Formula  Symmetry  System  Functional  Result  observed
Cs2Ag4CdFe6F26  Cm  -  r2SCAN  B0 45 GPa  -
sillimanite (Al2SiO5)  Pnma  -  SCAN  ΔHf -3.2 eV/atom  formation enthalpy = -2587.8 kJ/mol (sillimanite, 298 K)
MgCu4Sb  F-43m  -  r2SCAN  shear elastic modulus 31 GPa; modulus of elasticity 85 GPa  -
LaBiO2  #2  -  r²SCAN+rVV10  density ρ 7.89 g cm⁻³; decomposition energy (negative if stable) 49 meV/atom; cohesive energy (E_coh) 5.70 eV/atom; total DOS at the Fermi energy 0.14 per eV per atom  -
Y2Cu2MgS5  #63  -  r2SCAN  ΔHf -1.6 eV/atom  -
NbV6W2  #164  double counting: fixed, bands: r2scan, kelvin: 600  r²SCAN+DMFT at 600 K with a fixed double counting  share of the density of states projected onto magnetic ions at the poorer gap edge in dynamical mean-field theory (0 if there is no gap or a wide band sets it) 0.00 %  -
BaCr2O4  #227  -  r2SCAN  net magnetic moment μ 0.9 μ_B/atom  -
MgSc2WTe6  #1  -  r²SCAN+rVV10  density ρ 6.14 g cm⁻³; decomposition energy (negative if stable) 47 meV/atom; cohesive energy (E_coh) 4.28 eV/atom; total DOS at the Fermi energy 0.14 per eV per atom  -